{"formula": "BaNbO2N", "sg": "Pmc21", "xc": "G0W0 with spin-orbit coupling", "calculated band gap [eV]": 2.98, "observed": "BaNbO2N (Pm-3m): optical gap 1.82 eV (powder, 298 K, absorption onset, UV-Vis reflectance)"}
{"formula": "Cu2Ga2Se3S", "sg": "C2", "xc": "DD-r2SCANH with spin-orbit coupling", "calculated band gap [eV]": 1.46, "observed": "CuGaS0.5Se1.5 (alloy, I-42d): optical gap 1.67 eV (absorption)"}
{"formula": "Rb2Zn5Sb4", "sg": "Cmcm", "xc": "HSE06", "calculated band gap [eV]": 0.11}
{"formula": "GaTeBr", "sg": "Pmn21", "xc": "HSE06+D3", "calculated band gap [eV]": 2.71}